Calculated properties

formula	symmetry	case	method	remark	result
Mn2SnF6	P-31m	point defect Va_Mn^×, 27-atom cell, from the pure elements	LDA	doubtful: it includes the strain energy of another functional's geometry	defect formation energy 2.36 eV
Zr2Pd4ZnAl	P-3m1	point defect Fe_Pd (next to 4 Pd, 3 Zn and 4 Zr), 1 in 16	BLYP	-	density of states within about 0.4 eV of the Fermi level 0.592 states/eV per atom
Ca2IrPt3Si4	P-4m2	neutral N interstitial, 30-atom cell	HISS	-	density of states within about 0.4 eV of the Fermi level 0.241 states/eV per atom
Y4ZnSe3	I4/mmm	point defect Va_Se^× (site 1 of 2), 32-atom cell, from the pure elements	HSE06	doubtful: it includes the strain energy of another functional's geometry	defect formation energy 4.53 eV
Ba2WO5	Pnma	point defect Pd_W, 1 in 4	r2SCAN+D3(BJ)	-	net spin moment of the cell 2 μB; largest spin moment on one atom 0.478 μB
InGa2Al2P5	I-4m2	(100) slab, 5.9 Å film	r2SCAN+D3(BJ)	-	electron affinity 5.05 eV
SnAl4O7	Pmn21	point defect Bi_Sn, 1 in 4	r2SCAN	doubtful: the cell isn't fully relaxed	substitution energy 2.01 eV
HfTiAuN	Cmcm	(001) slab, 6.4 Å film	TM	doubtful: it includes the strain energy of another functional's geometry	surface energy 2.10 J/m²
IrPdSi2	Pmc21	-	MACE-MPA-0 (machine-learned potential)	-	energy of formation -0.62 eV per atom
La3NiInS7	P63	Sb substituting for S (site 1 of 3), 1 in 14	LDA	not the ground state; doubtful: it includes the strain energy of another functional's geometry	substitution energy 4.11 eV
LaAgSeTe	R-3m	point defect Se_i^×, 32-atom cell, from the pure elements	HSE06	doubtful: it includes the strain energy of another functional's geometry	defect formation energy 0.70 eV
MnIn2HfO6	R3	-	PBEsol+U	-	largest spin moment on one atom 4.671 μB
CaNiGa2	Cmcm	(110) slab, 3.7 Å film	r2SCAN	-	theoretical band gap 0.00 eV
TaNbV2N4	P-6m2	point defect O_N (next to 3 Ta and 3 V), 1 in 16	vdW-DF-cx	-	density of states within about 0.4 eV of the Fermi level 0.313 states/eV per atom
Hf4CN3	P-3m1	(10-10) slab, 8.2 Å film	r2SCAN	-	mean distance to the nearest neighbour 2.210 Å; distance between the film's outermost nuclei 6.981 Å; shortest distance between two atoms 2.163 Å
MoCoGe4	Pmc21	(010) slab, 16.1 Å film	PET-OMat-S (machine-learned potential)	doubtful: the cells may differ in a second way, such as a distortion that only some of them made, so their differences needn't come from the stated change	surface energy 1.61 J/m²
HfZr3N4	P4/mmm	-	r2SCAN	-	lattice constant a 3.231 Å; lattice constant c 9.154 Å
niobium oxide dibromide (NbOBr2)	C2	two-dimensional crystal, 1 layer	HSE06+D3	-	ionization potential 6.39 eV
CoPt2Ge4	C2/m	(010) slab, 8.3 Å film	HSE12	-	density of states within about 0.2 eV of the Fermi level 0.270 states/eV per atom
Rh2CoAl3	P4/mmm	(110) surface, 8.3 Å film	LDA (VWN)	doubtful: it includes the strain energy of another functional's geometry	surface energy 2.31 J/m²
SnPtTe3S	P1	-	rev-vdW-DF2	-	energy of mixing from SnPtTe4 and SnPtS4 in the C2/m structure 28.20 meV/atom
Rh5Pt	P4/mmm	(110) surface, 7.6 Å film	PBEsol	-	work function 5.33 eV
WMoIrAg	Pmm2	neutral Mo-on-W antisite (next to 6 Ag, 2 Ir and 4 W), 32-atom cell, from the pure elements	BEEF-vdW	doubtful: it includes the strain energy of another functional's geometry	defect formation energy -0.33 eV
TiSi2C3	P3m1	-	PBEsol	-	volume 11.2 Å³ per atom